DFT results

formula, space group, theory, calculated Eg [eV]
KNaThF6, P-3, TASK, 8.06